{"compound": "cubic magnesium yttrium arsenide (Mg3Y2As4)", "space_group": "#215", "method": "GGA-PBE", "hole conductivity effective mass (directional harmonic mean) [m_e]": 0.488, "isotropic shear modulus μ (Hill approximation) [GPa]": 15.50, "E_Hill [GPa]": 42.00, "elastic constant C11 [GPa]": 76.98, "elastic constant C12 [GPa]": 33.73}
{"compound": "YSc2InN4", "space_group": "Pmm2", "system": "+2% biaxial strain in the (001) plane", "method": "WC", "hole conductivity effective mass (directional harmonic mean) [m_e]": 0.340}